Calculated properties

With HISS, we obtain for a neutral S-on-Se antisite (3-fold site) in a sheet of Sb6S4Se2Te3 (30-atom cell) (remark: doubtful) an electron affinity (EA) of 4.29 eV. With DFT (PBEsol), we obtain for the (001) surface of FeSbTe (P21/c) (17.6 Å film) an electron affinity (EA) of 4.54 eV. Calculations on an ultrathin sheet of Sn2GeS2Se4 (C2/m) (layer number N = 1) with SCAN+rVV10 yield an electron affinity (EA) of 5.47 eV. Calculations on a sheet of Hf2ZrS3Se3 (P31m) (3 layers) with mTASK (remark: doubtful) yield an electron affinity (EA) of 4.71 eV. With r2SCAN meta-GGA, we obtain for the (110) HgBeS2 surface (I-42d) (5.8 Å thick film) an electron affinity (EA) of 3.92 eV. Calculations on the (010) Sn2GeSi surface (Ama2) (slab thickness 12.1 Å, H-passivated) with HISS (remark: doubtful: this k-mesh is coarse for a metal) yield an electron affinity (EA) of 3.87 eV. With r2SCAN meta-GGA, we obtain for the (11-20) IrKS2 surface (R3m) (9.2 Å thick film) an electron affinity (EA) of 2.97 eV. With HSE06+D3, we obtain for a sheet of ZrSnS2Se2 (C2/m) (1 layer) an electron affinity (EA) of 6.03 eV.